{"compound": "lone Co adatom on the Ag-alloyed Cu(100) surface, with Ag in 25% of top-layer sites", "method": "transition-state theory on PBEsol with r²SCAN+rVV10's prefactor", "remark": "not checked against measurements; the added element's arrangement is assumed", "hopping rate per path in the easiest direction at 25 °C [s⁻¹]": 0.58, "hopping rate per path in the easiest direction at 100 °C [s⁻¹]": 260, "hopping rate per path in the easiest direction at 250 °C [s⁻¹]": 280000, "hopping rate per path in the easiest direction at 400 °C [s⁻¹]": 1.4e+07}